Formula, Space group, Theory, Result
NbCo₃Al₂, No. 123, r2SCAN, modulus of rigidity (G) 107 GPa; modulus of elasticity in tension 263 GPa; Poisson's ratio 0.23; mass density 7.18 g cm⁻³; bulk modulus −V(∂P/∂V) 160 GPa; elastic anisotropy (universal index) 0.48
MgRhPt2, Cmmm, r2SCAN, bare plasma frequency ωpl 7.05 eV; root-mean-square Fermi velocity 6.24 ×10⁵ m/s; resistivity–mean free path product (ρλ) 6.44 ×10⁻¹⁶ Ω m²; lowest plasma frequency ωp 6.21 eV; maximum plasma frequency 7.94 eV; figure of merit ρλ along the optimal transport axis 5.21 ×10⁻¹⁶ Ω m²